We ran DFT (r2SCAN) on InAlN2 (space group I-42d) and found that its hole polaron effective mass is 1.6 m0.

We ran DFT (r2SCAN) on tetragonal PtRh2Ti (space group P4/mmm, #123) and found that its electric field gradient asymmetry η at the rhodium nucleus is 0.05.

When the 193Ir nuclear gamma resonance (NGR) spectrum of trigonal IrScCaO6 (space group P-31c, #163) is calculated with DFT (r2SCAN), the ΔEQ(Ir) is 1.36 mm/s, the electric field gradient Vzz at Ir is 8.83 ×10²¹ V/m² and the electric field gradient asymmetry η at the iridium nucleus is 0.00.

We ran HSE06 + spin-orbit coupling on monoclinic AgPSe3 (space group C2/m, #12) and found that its intrinsic σ/τ at 900 K is 0.0014 ×10¹⁸ per Ω m s.

We ran r2SCAN shifted to the HSE06 gap on rhombohedral RbCuC2O6 (space group R-3, #148) and found that its α_direct at λ = 589 nm is 12 per μm.

When Mn_Mg in monoclinic InMgCuTe3 (space group Cm, #8) (defect formation energy minimized over growth conditions) is calculated with r2SCAN+rVV10 with HSE06 band edges, the ΔHf (EF = E_VBM + Eg/2) is 0.03 eV.

When orthorhombic AuYBaSi3 (space group Fmmm, #69) is calculated with DFT (r2SCAN), the electric field gradient Vzz at Au is 20.6 ×10²¹ V/m², the electric field gradient asymmetry η at the gold nucleus is 0.16, the magnitude of the Au quadrupole coupling constant is 273 MHz and the Au NQR frequency ν_NQR (highest line) is 137 MHz.

When monoclinic GaMn4V (space group C2/m, #12) is calculated with r2SCAN + spin-orbit coupling, the Ga orbital magnetic moment (spin quantization axis along [0.03 0 1]) is -0.002 Bohr magnetons and the orbital moment μL of Ga for b-axis magnetisation is -0.001 Bohr magnetons.